In2ZnTe4 (I-42m, No. 121); r2SCAN+rVV10 and r2SCAN; maximum e33 over all directions: 0.18 C/m²; longitudinal piezoelectric d constant maximised over direction: 3.6 pC/N; max. shear d coefficient: 7.2 pC/N; hydrostatic charge coefficient dh (absolute value): 0.0 pC/N; largest longitudinal open-circuit electric field per unit uniaxial stress: 34.3 mV m/N; maximum piezoelectric coupling k² for the thickness mode: 0.5 %
wurtzite CdS (P63mc); r2SCAN+rVV10 and r2SCAN; maximum e33 over all directions: 0.50 C/m²; longitudinal piezoelectric d constant maximised over direction: 11.3 pC/N; max. shear d coefficient: 16.7 pC/N; hydrostatic charge coefficient dh (absolute value): 0.3 pC/N; largest longitudinal open-circuit electric field per unit uniaxial stress: 126 mV m/N; maximum piezoelectric coupling k² for the thickness mode: 3.2 %
WMoSe4 (P-6m2); r2SCAN+rVV10 and r2SCAN; maximum e33 over all directions: 0.43 C/m²; longitudinal piezoelectric d constant maximised over direction: 2.9 pC/N; max. shear d coefficient: 5.9 pC/N; hydrostatic charge coefficient dh (absolute value): 0.0 pC/N; largest longitudinal open-circuit electric field per unit uniaxial stress: 21.0 mV m/N; maximum piezoelectric coupling k² for the thickness mode: 0.7 %
CaGa4O7 (Pmn21); r2SCAN meta-GGA; maximum e33 over all directions: 1.11 C/m²; largest longitudinal open-circuit electric field per unit uniaxial stress: 320 mV m/N; k²_max (thickness-shear mode): 61.0 %; max. e31,f (clamped film): 1.66 C/m²
GaCu2BS4 (I-4, No. 82); r2SCAN meta-GGA; maximum e33 over all directions: 0.08 C/m²; longitudinal piezoelectric d constant maximised over direction: 0.8 pC/N; max. shear d coefficient: 2.5 pC/N; hydrostatic charge coefficient dh (absolute value): 0.0 pC/N; largest longitudinal open-circuit electric field per unit uniaxial stress: 9.3 mV m/N; maximum piezoelectric coupling k² for the thickness mode: 0.0 %
wurtzite MgTe; r2SCAN+rVV10 and r2SCAN; maximum e33 over all directions: 0.26 C/m²; longitudinal piezoelectric d constant maximised over direction: 7.3 pC/N; max. shear d coefficient: 10.6 pC/N; hydrostatic charge coefficient dh (absolute value): 0.0 pC/N; largest longitudinal open-circuit electric field per unit uniaxial stress: 105 mV m/N; maximum piezoelectric coupling k² for the thickness mode: 1.6 %
IrRuSrO6 (P312, No. 149); r2SCAN and HSE06; maximum e33 over all directions: 0.29 C/m²; longitudinal piezoelectric d constant maximised over direction: 3.1 pC/N; max. shear d coefficient: 6.3 pC/N; hydrostatic charge coefficient dh (absolute value): 0.0 pC/N; largest longitudinal open-circuit electric field per unit uniaxial stress: 18.9 mV m/N; maximum piezoelectric coupling k² for the thickness mode: 0.2 %
YAB (YAl3B4O12); r2SCAN meta-GGA; maximum e33 over all directions: 0.97 C/m²; longitudinal piezoelectric d constant maximised over direction: 5.7 pC/N; max. shear d coefficient: 12.7 pC/N; hydrostatic charge coefficient dh (absolute value): 0.0 pC/N; largest longitudinal open-circuit electric field per unit uniaxial stress: 56.6 mV m/N; maximum piezoelectric coupling k² for the thickness mode: 2.5 %
SrMgSi2P4 (I-4); r2SCAN meta-GGA; maximum e33 over all directions: 0.71 C/m²; longitudinal piezoelectric d constant maximised over direction: 14.1 pC/N; max. shear d coefficient: 56.0 pC/N; hydrostatic charge coefficient dh (absolute value): 0.0 pC/N; largest longitudinal open-circuit electric field per unit uniaxial stress: 91.1 mV m/N; maximum piezoelectric coupling k² for the thickness mode: 3.6 %
AlPO4 (I-4, No. 82); r2SCAN meta-GGA; maximum e33 over all directions: 0.22 C/m²; longitudinal piezoelectric d constant maximised over direction: 4.2 pC/N; max. shear d coefficient: 9.5 pC/N; hydrostatic charge coefficient dh (absolute value): 0.0 pC/N; largest longitudinal open-circuit electric field per unit uniaxial stress: 124 mV m/N; maximum piezoelectric coupling k² for the thickness mode: 2.5 %
InS (R3m, No. 160); r2SCAN+rVV10 and r2SCAN; maximum e33 over all directions: 0.04 C/m²; longitudinal piezoelectric d constant maximised over direction: 1.6 pC/N; max. shear d coefficient: 3.9 pC/N; hydrostatic charge coefficient dh (absolute value): 0.2 pC/N; largest longitudinal open-circuit electric field per unit uniaxial stress: 20.3 mV m/N; maximum piezoelectric coupling k² for the thickness mode: 0.0 %
W2Bi3SbO12 (P1, No. 1); r2SCAN meta-GGA; maximum e33 over all directions: 5.01 C/m²; longitudinal piezoelectric d constant maximised over direction: 71.3 pC/N; max. shear d coefficient: 139 pC/N; hydrostatic charge coefficient dh (absolute value): 38.5 pC/N; largest longitudinal open-circuit electric field per unit uniaxial stress: 96.3 mV m/N; maximum piezoelectric coupling k² for the thickness mode: 38.2 %